Computed values

amorphous mixed oxide of indium, gallium and zinc in the atomic proportions 2:1:2, Zn atom (bonded to 4 O; 2.43 Å from the defect) at interstitial H (charge -1; as a hydroxyl; nearest metals Zn at 2.4 Å, Zn at 2.4 Å, Zn at 2.6 Å, In at 2.9 Å and In at 3.0 Å) by r2SCAN meta-GGA (remark: not checked against measurements; a learned potential made the glass; it may ionize in a larger cell; metals trap two of the electrons, and in HSE06 such forms are almost never as stable as charge +1; includes a lasting rearrangement of the glass; without the cell's charged background, about 0.2 eV higher per unit of positive charge; with the core hole its sign may differ) -> initial-state contribution to the Zn 1s binding energy shift from the average over Zn atoms in the defect-free film 0.15 eV, defect-induced initial-state shift in the Zn 1s binding energy of the same atom -0.33 eV
ethanol/Ni(111) adsorption system with a clean substrate surface, molecular adsorption, coverage 1.20 nm⁻² by vdW-DF2 -> shortest bond from adsorbate O to surface Ni 2.23 Å